Relaxed structures from a DFT study of HI adsorbed on Si-terminated IrSi(011) (axes b < a < c) precovered with 8.9 I per nm²

They can include metastable forms and reference structures, such as a clean host or a free molecule. Learned potentials proposed many of the starting structures, and made any amorphous part.

A slab (HI15Ir48Si48), relaxed in rev-vdW-DF2 with the first 48 atoms held:
112
Lattice="13.176 0 0 -5.5698 11.9409 0 0 0 27.5" pbc="T T F"
Si 6.923 2.416 6
Si -0.296 2.818 6
Si 2.237 5.401 6
Si 8.194 5.803 6
Si -2.449 8.386 6
Si 3.507 8.788 6
Si 6.04 11.371 6
Si -1.179 11.774 6
Ir 0.398 0.6 6.788
Ir 4.62 2.107 6.788
Ir 8.888 3.585 6.788
Ir -0.066 5.092 6.788
Ir 4.201 6.571 6.788
Ir 8.423 8.078 6.788
Ir -0.485 9.556 6.788
Ir 3.737 11.063 6.788
Ir 6.696 0.194 7.05
Ir 10.963 1.672 7.05
Ir 2.009 3.179 7.05
Ir 6.277 4.657 7.05
Ir -2.677 6.164 7.05
Ir 1.59 7.643 7.05
Ir 5.812 9.15 7.05
Ir -3.096 10.628 7.05
Si 2.703 0.961 7.837
Si 8.66 1.364 7.837
Si 11.193 3.947 7.837
Si 3.973 4.349 7.837
Si 6.506 6.932 7.837
Si -0.713 7.334 7.837
Si 1.82 9.917 7.837
Si 7.777 10.319 7.837
Si 12.434 0.724 8.916
Si 5.215 1.126 8.916
Si 7.747 3.709 8.916
Si 0.528 4.111 8.916
Si 3.061 6.694 8.916
Si 9.018 7.096 8.916
Si -1.625 9.68 8.916
Si 4.331 10.082 8.916
Ir 10.131 0.415 9.704
Ir 1.222 1.894 9.704
Ir 5.444 3.401 9.704
Ir 9.712 4.879 9.704
Ir 0.758 6.386 9.704
Ir 5.025 7.864 9.704
Ir -3.929 9.371 9.704
Ir 0.339 10.849 9.704
Ir 3.328 0.008 9.905
Ir 7.112 5.957 9.942
Ir -1.853 7.48 9.917
Ir 7.539 1.529 10.014
Ir -1.347 3.004 10.029
Ir 2.854 4.492 9.975
Ir 2.439 8.975 9.999
Ir 6.654 10.487 10.046
Si 3.518 2.271 10.742
Si 9.553 2.665 10.739
Si -1.228 5.316 10.733
Si -4.486 11.598 10.728
Si 4.842 5.641 10.754
Si 7.308 8.243 10.761
Si 0.12 8.64 10.753
Si 2.608 11.257 10.77
Si 0.103 2.007 11.837
Si 6.048 2.462 11.842
Si 1.434 5.418 11.783
Si 3.957 8.055 11.843
Si -0.785 10.986 11.85
Si 8.636 5.09 11.858
Si -3.28 8.444 11.874
Si 5.148 11.433 11.859
Ir -3.092 10.742 12.519
Ir 6.727 0.243 12.63
Ir 2.049 3.2 12.615
Ir 6.31 4.754 12.595
Ir 1.642 7.73 12.582
Ir 10.964 1.75 12.686
Ir -0.559 4.262 12.75
Ir -2.593 6.242 12.675
Ir 5.881 9.208 12.69
Ir 4.12 1.335 12.836
Ir 8.35 2.792 12.762
Ir 3.703 5.79 12.845
Ir 7.958 7.283 12.768
Ir -0.979 8.805 12.816
Ir 7.462 11.723 12.788
Ir 3.219 10.284 12.854
Si -0.269 6.534 13.401
Si 10.356 3.994 13.637
Si 5.712 6.91 13.643
Si 8.257 9.527 13.609
Si 8.935 0.632 13.69
Si 1.918 0.823 13.672
Si 4.275 3.6 13.674
Si 0.957 9.878 13.719
I 5.358 0.478 15.014
I 11.902 0.711 15.018
I 0.733 3.558 14.98
I 7.243 3.795 14.966
I 2.337 6.674 15.011
I 4.585 9.558 15.048
I -1.833 7.46 15.24
I 8.405 9.292 16.137
I 2.037 0.626 16.315
I 8.713 0.711 16.308
I 4.02 3.639 16.316
I 10.508 4.072 16.267
I 5.915 6.701 16.271
I 0.99 9.516 16.372
H -0.647 5.14 17.572
I 0.563 5.676 18.562

A slab (HI15Ir48Si48), relaxed in rev-vdW-DF2 with the first 48 atoms held:
112
Lattice="13.176 0 0 -5.5698 11.9409 0 0 0 27.5" pbc="T T F"
Si 6.923 2.416 6
Si -0.296 2.818 6
Si 2.237 5.401 6
Si 8.194 5.803 6
Si -2.449 8.386 6
Si 3.507 8.788 6
Si 6.04 11.371 6
Si -1.179 11.774 6
Ir 0.398 0.6 6.788
Ir 4.62 2.107 6.788
Ir 8.888 3.585 6.788
Ir -0.066 5.092 6.788
Ir 4.201 6.571 6.788
Ir 8.423 8.078 6.788
Ir -0.485 9.556 6.788
Ir 3.737 11.063 6.788
Ir 6.696 0.194 7.05
Ir 10.963 1.672 7.05
Ir 2.009 3.179 7.05
Ir 6.277 4.657 7.05
Ir -2.677 6.164 7.05
Ir 1.59 7.643 7.05
Ir 5.812 9.15 7.05
Ir -3.096 10.628 7.05
Si 2.703 0.961 7.837
Si 8.66 1.364 7.837
Si 11.193 3.947 7.837
Si 3.973 4.349 7.837
Si 6.506 6.932 7.837
Si -0.713 7.334 7.837
Si 1.82 9.917 7.837
Si 7.777 10.319 7.837
Si 12.434 0.724 8.916
Si 5.215 1.126 8.916
Si 7.747 3.709 8.916
Si 0.528 4.111 8.916
Si 3.061 6.694 8.916
Si 9.018 7.096 8.916
Si -1.625 9.68 8.916
Si 4.331 10.082 8.916
Ir 10.131 0.415 9.704
Ir 1.222 1.894 9.704
Ir 5.444 3.401 9.704
Ir 9.712 4.879 9.704
Ir 0.758 6.386 9.704
Ir 5.025 7.864 9.704
Ir -3.929 9.371 9.704
Ir 0.339 10.849 9.704
Ir 3.327 0.008 9.906
Ir 7.112 5.957 9.941
Ir -1.853 7.482 9.916
Ir 7.539 1.53 10.014
Ir -1.345 3.005 10.031
Ir 2.854 4.493 9.979
Ir 2.439 8.974 10.006
Ir 6.655 10.486 10.046
Si 3.515 2.271 10.743
Si 9.555 2.666 10.735
Si -1.229 5.318 10.729
Si -4.488 11.599 10.73
Si 4.844 5.641 10.753
Si 7.309 8.243 10.758
Si 0.119 8.64 10.756
Si 2.608 11.258 10.768
Si 0.107 2.005 11.84
Si 6.043 2.461 11.842
Si 1.435 5.416 11.785
Si 3.957 8.052 11.845
Si -0.787 10.984 11.848
Si 8.636 5.087 11.857
Si -3.277 8.445 11.874
Si 5.148 11.429 11.86
Ir -3.093 10.745 12.521
Ir 6.726 0.24 12.624
Ir 2.048 3.2 12.632
Ir 6.308 4.753 12.595
Ir 1.639 7.725 12.596
Ir 10.959 1.746 12.682
Ir 8.342 2.789 12.75
Ir -0.564 4.252 12.738
Ir -2.594 6.24 12.668
Ir 5.882 9.206 12.695
Ir 4.12 1.333 12.834
Ir 3.703 5.786 12.841
Ir 7.959 7.281 12.764
Ir -0.979 8.807 12.819
Ir 3.217 10.277 12.85
Ir 7.461 11.724 12.793
Si -0.276 6.529 13.384
Si 10.354 3.988 13.64
Si 5.715 6.908 13.641
Si 8.257 9.527 13.596
Si 8.931 0.633 13.681
Si 1.917 0.829 13.676
Si 4.276 3.598 13.677
Si 0.956 9.878 13.722
I 5.359 0.475 15.011
I 11.901 0.723 15.018
I 0.715 3.582 14.988
I 7.254 3.801 14.961
I 2.369 6.689 15.017
I 4.595 9.578 15.052
I -1.796 7.441 15.249
I 8.47 9.246 16.129
I 10.523 4.068 16.242
I 2.024 0.632 16.308
I 8.716 0.715 16.284
I 4.036 3.631 16.316
I 5.91 6.714 16.266
I 1.01 9.527 16.386
H 6.947 10.507 17.773
I 6.121 11.288 18.972

A slab (HI15Ir48Si48), relaxed in rev-vdW-DF2 with the first 48 atoms held:
112
Lattice="13.176 0 0 -5.5698 11.9409 0 0 0 27.5" pbc="T T F"
Si 6.923 2.416 6
Si -0.296 2.818 6
Si 2.237 5.401 6
Si 8.194 5.803 6
Si -2.449 8.386 6
Si 3.507 8.788 6
Si 6.04 11.371 6
Si -1.179 11.774 6
Ir 0.398 0.6 6.788
Ir 4.62 2.107 6.788
Ir 8.888 3.585 6.788
Ir -0.066 5.092 6.788
Ir 4.201 6.571 6.788
Ir 8.423 8.078 6.788
Ir -0.485 9.556 6.788
Ir 3.737 11.063 6.788
Ir 6.696 0.194 7.05
Ir 10.963 1.672 7.05
Ir 2.009 3.179 7.05
Ir 6.277 4.657 7.05
Ir -2.677 6.164 7.05
Ir 1.59 7.643 7.05
Ir 5.812 9.15 7.05
Ir -3.096 10.628 7.05
Si 2.703 0.961 7.837
Si 8.66 1.364 7.837
Si 11.193 3.947 7.837
Si 3.973 4.349 7.837
Si 6.506 6.932 7.837
Si -0.713 7.334 7.837
Si 1.82 9.917 7.837
Si 7.777 10.319 7.837
Si 12.434 0.724 8.916
Si 5.215 1.126 8.916
Si 7.747 3.709 8.916
Si 0.528 4.111 8.916
Si 3.061 6.694 8.916
Si 9.018 7.096 8.916
Si -1.625 9.68 8.916
Si 4.331 10.082 8.916
Ir 10.131 0.415 9.704
Ir 1.222 1.894 9.704
Ir 5.444 3.401 9.704
Ir 9.712 4.879 9.704
Ir 0.758 6.386 9.704
Ir 5.025 7.864 9.704
Ir -3.929 9.371 9.704
Ir 0.339 10.849 9.704
Ir 3.328 0.008 9.905
Ir 7.112 5.957 9.942
Ir -1.853 7.48 9.917
Ir 7.539 1.529 10.014
Ir -1.346 3.004 10.029
Ir 2.854 4.494 9.979
Ir 2.439 8.974 10.002
Ir 6.655 10.487 10.046
Si 3.517 2.271 10.743
Si 9.553 2.665 10.736
Si -1.228 5.316 10.733
Si -4.486 11.598 10.728
Si 4.844 5.641 10.753
Si 7.309 8.244 10.76
Si 0.119 8.641 10.756
Si 2.608 11.257 10.771
Si 0.104 2.008 11.838
Si 6.047 2.462 11.842
Si 1.432 5.42 11.785
Si 3.955 8.054 11.844
Si -0.785 10.986 11.85
Si 8.635 5.089 11.857
Si -3.28 8.446 11.874
Si 5.147 11.431 11.859
Ir -3.092 10.744 12.52
Ir 6.728 0.242 12.63
Ir 2.048 3.201 12.624
Ir 6.311 4.753 12.597
Ir 1.639 7.73 12.594
Ir 10.964 1.748 12.683
Ir -0.561 4.261 12.749
Ir -2.595 6.242 12.673
Ir 5.881 9.207 12.688
Ir 4.121 1.335 12.837
Ir 8.35 2.789 12.759
Ir 3.701 5.788 12.838
Ir 7.958 7.283 12.766
Ir -0.981 8.808 12.819
Ir 7.461 11.722 12.786
Ir 3.219 10.282 12.855
Si -0.276 6.535 13.398
Si 10.351 3.991 13.631
Si 5.713 6.909 13.641
Si 8.257 9.527 13.608
Si 8.936 0.632 13.691
Si 1.917 0.827 13.669
Si 4.275 3.6 13.674
Si 0.956 9.88 13.723
I 5.36 0.476 15.014
I 11.906 0.713 15.014
I 0.731 3.57 14.986
I 7.251 3.792 14.964
I 2.36 6.683 15.018
I 4.594 9.565 15.048
I -1.827 7.468 15.243
I 8.405 9.294 16.136
I 2.037 0.628 16.311
I 8.717 0.727 16.304
I 4.04 3.633 16.311
I 10.561 4.078 16.256
I 5.928 6.696 16.258
I 1.004 9.527 16.385
H 8.596 4.018 18.007
I 7.429 3.872 19.162

A slab (HI15Ir48Si48), relaxed in rev-vdW-DF2 with the first 48 atoms held:
112
Lattice="13.176 0 0 -5.5698 11.9409 0 0 0 27.5" pbc="T T F"
Si 6.923 2.416 6
Si -0.296 2.818 6
Si 2.237 5.401 6
Si 8.194 5.803 6
Si -2.449 8.386 6
Si 3.507 8.788 6
Si 6.04 11.371 6
Si -1.179 11.774 6
Ir 0.398 0.6 6.788
Ir 4.62 2.107 6.788
Ir 8.888 3.585 6.788
Ir -0.066 5.092 6.788
Ir 4.201 6.571 6.788
Ir 8.423 8.078 6.788
Ir -0.485 9.556 6.788
Ir 3.737 11.063 6.788
Ir 6.696 0.194 7.05
Ir 10.963 1.672 7.05
Ir 2.009 3.179 7.05
Ir 6.277 4.657 7.05
Ir -2.677 6.164 7.05
Ir 1.59 7.643 7.05
Ir 5.812 9.15 7.05
Ir -3.096 10.628 7.05
Si 2.703 0.961 7.837
Si 8.66 1.364 7.837
Si 11.193 3.947 7.837
Si 3.973 4.349 7.837
Si 6.506 6.932 7.837
Si -0.713 7.334 7.837
Si 1.82 9.917 7.837
Si 7.777 10.319 7.837
Si 12.434 0.724 8.916
Si 5.215 1.126 8.916
Si 7.747 3.709 8.916
Si 0.528 4.111 8.916
Si 3.061 6.694 8.916
Si 9.018 7.096 8.916
Si -1.625 9.68 8.916
Si 4.331 10.082 8.916
Ir 10.131 0.415 9.704
Ir 1.222 1.894 9.704
Ir 5.444 3.401 9.704
Ir 9.712 4.879 9.704
Ir 0.758 6.386 9.704
Ir 5.025 7.864 9.704
Ir -3.929 9.371 9.704
Ir 0.339 10.849 9.704
Ir 3.329 0.009 9.904
Ir 7.111 5.957 9.943
Ir -1.853 7.482 9.916
Ir 7.54 1.53 10.016
Ir -1.345 3.005 10.029
Ir 2.854 4.492 9.977
Ir 2.438 8.974 10.003
Ir 6.655 10.487 10.045
Si 3.517 2.271 10.745
Si 9.553 2.667 10.737
Si -1.227 5.318 10.729
Si -4.485 11.598 10.727
Si 4.842 5.64 10.758
Si 7.31 8.243 10.76
Si 0.12 8.64 10.757
Si 2.607 11.257 10.772
Si 0.108 2.01 11.837
Si 6.046 2.465 11.843
Si 1.438 5.422 11.786
Si 3.955 8.056 11.844
Si -0.782 10.988 11.85
Si 8.636 5.088 11.86
Si -3.278 8.45 11.875
Si 5.147 11.431 11.858
Ir -3.089 10.749 12.52
Ir 6.729 0.245 12.631
Ir 2.05 3.204 12.63
Ir 6.311 4.755 12.602
Ir 1.641 7.73 12.597
Ir 10.964 1.75 12.675
Ir -0.56 4.259 12.74
Ir -2.593 6.244 12.667
Ir 5.883 9.209 12.686
Ir 4.122 1.338 12.839
Ir 8.347 2.791 12.758
Ir 7.961 7.285 12.767
Ir -0.979 8.81 12.82
Ir 7.461 11.724 12.783
Ir 3.708 5.793 12.852
Ir 3.219 10.283 12.857
Si -0.277 6.534 13.393
Si 10.359 3.989 13.639
Si 5.718 6.915 13.636
Si 8.258 9.533 13.605
Si 8.937 0.634 13.69
Si 1.916 0.832 13.669
Si 4.278 3.601 13.679
Si 0.956 9.882 13.725
I 5.36 0.477 15.015
I 11.903 0.718 15.009
I 0.718 3.577 14.988
I 7.254 3.8 14.968
I 2.358 6.686 15.023
I 4.595 9.566 15.047
I -1.826 7.452 15.242
I 8.421 9.303 16.122
I 10.528 4.073 16.229
I 2.03 0.639 16.31
I 8.719 0.714 16.306
I 4.037 3.632 16.324
I 5.912 6.713 16.291
I 0.994 9.524 16.388
H 8.108 6.414 17.946
I 9.08 6.582 19.259
